First-principles data

crystal; space group; system; method; remark; electron effective mass [electron masses]
Sr2AlIn3S8; Pm; -; PBE+D3(BJ); -; 0.31
Sr3SnHfTiO9; Amm2; -; DFT (PBE); doubtful; 1.95
SiSbAsO7; P63; -; SCAN; -; 0.49
WMoO6; Pm; -; vdW-DF-C09; doubtful; 0.72
ScInGaN3; Cm; -; DFT (PBEsol); -; 0.15
BaZrO3; I4/mcm; -; r2SCAN meta-GGA; -; 0.52
Na3Ba2SrP3; Amm2; -; DFT (PBEsol); -; 0.34
TiSiN2O; Cm; -; PBE+U; -; 2.01
Mg8ZnCdO10; C2/m; -; revPBE; -; 0.33
In2SeS; P3m1; 2D sheet, number of layers: 4; PBE+D3(BJ); -; 0.17
Ga2TeSe; P-3m1; 2D sheet, number of layers: 3; PBE+D4; -; 0.13
Mg2CdZnO4; R3m; -; LDA+U; -; 0.24
Li4Mg4AsP3; P-43m; -; rev-vdW-DF2; -; 0.30
Pb2CdAs2; Cmc21; -; DFT (PBE); doubtful; 0.34
Sn2SiGeO8; Pm; -; DFT (PBEsol); -; 0.24
Sn2GeSi; R3m; -; r2SCAN+D3(BJ); doubtful: the gap is so narrow that the bands may be inverted; 0.02